DFT results

## metatelluric acid (H₂TeO₄) [P2₁2₁2₁, no. 19]
rev-vdW-DF2 results
remark: doubtful
direction-averaged hole mass mh (harmonic mean): 5.154 mₑ

## titanium orthosilicate (TiSiO₄) [Cmmm, no. 65], biaxially strained by +1.5% in the (010) plane, cell otherwise fixed
PBE results
direction-averaged hole mass mh (harmonic mean): 1.901 mₑ
total energy per atom referenced to zero strain: 9.265 meV/atom
⟨σ∥⟩ (tension positive): 10.20 GPa

## CuGaW₂O₈ [P2, no. 3], +1% equibiaxial strain in (010)
PBE results
remark: doubtful
direction-averaged hole mass mh (harmonic mean): 2.240 mₑ

## ordered SnS₁.₇₅Se₀.₂₅ [Cm, no. 8], uniaxial strain ∥ [001]: +2%
LDA results
direction-averaged hole mass mh (harmonic mean): 0.479 mₑ
total energy per atom referenced to zero strain: 3.151 meV/atom
σ (uniaxial, tension positive): 2.283 GPa

## ScPb₂NbO₆ [Pmm2, no. 25]
PBE results
remark: doubtful
direction-averaged hole mass mh (harmonic mean): 0.617 mₑ

## lithium metagermanate (Li₂GeO₃) [Cmc2₁, no. 36]
PBE results
remark: doubtful
direction-averaged hole mass mh (harmonic mean): 2.982 mₑ

## Ge3Si7 [Cm], -1.2% uniaxial strain along [100]
PBE results
direction-averaged hole mass mh (harmonic mean): 0.174 mₑ
total energy per atom referenced to zero strain: 1.560 meV/atom
σ (uniaxial, tension positive): -1.895 GPa

## InGaAl2O6 [Cm], -3% uniaxial strain along [100]
PBE+D3 results
remark: doubtful
direction-averaged hole mass mh (harmonic mean): 0.914 mₑ

## CaSrTi₂O₆ [Amm2, no. 38], -2% equibiaxial strain in (001)
PBE results
direction-averaged hole mass mh (harmonic mean): 1.282 mₑ

## ordered Al₀.₅In₀.₅N [Cm, no. 8]
r²SCAN results
direction-averaged hole mass mh (harmonic mean): 0.459 mₑ

## ordered Mg₀.₅Zn₀.₅O [Cm, no. 8], +2% equibiaxial strain in (010)
LDA results
direction-averaged hole mass mh (harmonic mean): 0.846 mₑ
total energy per atom referenced to zero strain: 5.568 meV/atom
⟨σ∥⟩ (tension positive): 3.901 GPa

## LiAlHf2O6 [Pmm2], on the lattice of LiAlTi2O6
PBEsol results
remark: doubtful
direction-averaged hole mass mh (harmonic mean): 3.114 mₑ

## YLuO₃ [R3̄c, no. 167]
PBEsol results
remark: doubtful
direction-averaged hole mass mh (harmonic mean): 0.756 mₑ

## lanthanum niobate (LaNbO₄) [I4₁/a, no. 88], biaxially strained by +2% in the (001) plane, cell otherwise fixed
PBE results
remark: doubtful
direction-averaged hole mass mh (harmonic mean): 2.432 mₑ

## W3MoO12 [R-3], -1% biaxial strain in the (11-20) plane
PBE results
remark: doubtful
direction-averaged hole mass mh (harmonic mean): 1.881 mₑ

## Ti₃GeO₈ [P2, no. 3], at the lattice parameters of Sn₃GeO₈
revPBE results
direction-averaged hole mass mh (harmonic mean): 1.994 mₑ

## HfZrTiO₆ [Imm2, no. 44]
PBEsol results
remark: doubtful
direction-averaged hole mass mh (harmonic mean): 0.662 mₑ

## ordered MoS₁.₅Se₀.₅ [P3m1, no. 156]
WC results
direction-averaged hole mass mh (harmonic mean): 0.778 mₑ

## Ag2ZnSiS4 [I-42m]
r²SCAN results
direction-averaged hole mass mh (harmonic mean): 1.091 mₑ

## ordered Mg₀.₂Zn₀.₈S [R3m, no. 160]
mBJ results
direction-averaged hole mass mh (harmonic mean): 0.685 mₑ

## α-CsSO2F [Pnma], -3% biaxial strain in the (001) plane
WC results
direction-averaged hole mass mh (harmonic mean): 7.888 mₑ

## Mg₂PbGeO₄ [Cm, no. 8]
r²SCAN results
remark: doubtful
direction-averaged hole mass mh (harmonic mean): 1.506 mₑ

## BST50 (BaSrTi₂O₆) [Cm, no. 8], +1.6% equibiaxial strain in (010)
PBEsol results
remark: doubtful
direction-averaged hole mass mh (harmonic mean): 1.221 mₑ

## Cs₂AgCrCl₆ [P3̄m1, no. 164]
LDA results
direction-averaged hole mass mh (harmonic mean): 3.238 mₑ
highest spin magnetic moment among all atomic sites: 2.709 μB